## hexagonal SnAgBa (P6$_{3}$/mmc, No. 194)
MACE-MPA-0 (machine-learned potential) results
elastic stiffness c44: 19.56 GPa
ν$_{H}$: 0.249
longitudinal sound velocity v$_{l}$ (polycrystalline): 2.692 km s⁻¹
aggregate shear-wave velocity V$_{S}$: 1.556 km s⁻¹
elastic-constant Debye temperature T$_{D}$: 159.7 K

## tetragonal SnAuNi$_{2}$ (I4/mmm, No. 139)
PET-OMat-S (machine-learned potential) results
elastic stiffness c44: 69.12 GPa
ν$_{H}$: 0.388

## rhombohedral Zn$_{2}$Hg$_{2}$Cd$_{3}$S$_{7}$ (R3m, No. 160)
PET-OMat-S (machine-learned potential) results
elastic stiffness c44: 17.07 GPa
ν$_{H}$: 0.341
longitudinal sound velocity v$_{l}$ (polycrystalline): 3.908 km s⁻¹
aggregate shear-wave velocity V$_{S}$: 1.921 km s⁻¹
elastic-constant Debye temperature T$_{D}$: 220.8 K

## trigonal LiRbGeF$_{6}$ (P312, No. 149)
PET-MAD-S 1.6 (machine-learned potential) results
elastic stiffness c44: 16.23 GPa
ν$_{H}$: 0.291
longitudinal sound velocity v$_{l}$ (polycrystalline): 3.928 km s⁻¹
aggregate shear-wave velocity V$_{S}$: 2.132 km s⁻¹
elastic-constant Debye temperature T$_{D}$: 284.9 K